We ran PBEsol on the scheelite-type BaMoO4(001) surface (space group #88) (d_slab = 12.6 Å) and found that its valence band maximum below the vacuum level is 6.91 eV.
We ran r²SCAN+SOC on the In3AsS2(100) surface (space group #71) (d_slab = 7.9 Å) (remark: doubtful) and found that its E_vac − EF is 4.60 eV.
When La2ZrScBiSb (space group #44) is calculated with HSE06, the calculated energy gap is 0.00 eV.
We ran r²SCAN on P on the S site (P_S) in K2MoO3S (space group #2) (1 of 4 replaced) and found that its substitution energy E_sub is 2.93 eV.
When the (110) surface of CaCuAs (space group I41md) (5.8 Å film) is calculated with r²SCAN, the surface energy per unit area is 0.84 J m-2.
We ran PBEsol on Nb5Mo3 (space group P4/mmm) (remark: without LO-TO splitting) and found that its highest-frequency Γ mode without LO–TO splitting is 257 cm-1.
We ran vdW-DF-cx on the (010) surface of SrHN (space group Pnma) (7.8 Å film) and found that its electron affinity (EA) is 2.07 eV.
When W3VS7Te (space group #1) is calculated with r²SCAN+D3(BJ) (remark: doubtful), the electronic density of states near the Fermi level (within about 0.4 eV) is 0.303 states/eV per atom.
We ran HSE06 on the (100) surface of FeGe2 (space group I4/mcm) (5.8 Å film) (remark: doubtful: it includes the strain energy of another functional's geometry) and found that its surface energy per unit area is 1.07 J m-2.
When Cd on the Ag site (Cd_Ag) in Ag2Al2S3Se (space group #5) (1 of 8 replaced) is calculated with HSE06, the calculated largest energy gap near the Fermi level is 2.337 eV and the calculated energy gap between occupied and unoccupied states is 0.000 eV.
We ran HSE06 on Ba3SrPo4 (space group #221) and found that its V/N is 44.9 A^3/atom.
When a sheet of MoSeTe (space group #58) (layer count 1) is calculated with rVV10, the electron affinity (EA) is 3.93 eV.
We ran PBEsol on Y on the Am site (Y_Am) in a sheet of AmOBr (dopant: Y, 25%) (remark: doubtful) and found that its electronic density of states near the Fermi level (within about 0.4 eV) is 1.291 states/eV per atom and its spin polarisation near the Fermi level is 100 %.
When the VCoSi(001) surface (space group #62) (d_slab = 6.8 Å) is calculated with PBEsol, the surface energy per unit area is 3.24 J m-2.
We ran HSE12s on the Na2Cu2ZrS4(010) surface (space group #12) (d_slab = 7.4 Å) and found that its valence band maximum below the vacuum level is 5.58 eV.
When a neutral Ta-on-Pt antisite (next to 3 S and 3 Se) in TaPt2S2Se4 (space group P3m1) (36-atom cell) is calculated with r²SCAN+rVV10, the electronic density of states near the Fermi level (within about 0.4 eV) is 0.363 states/eV per atom.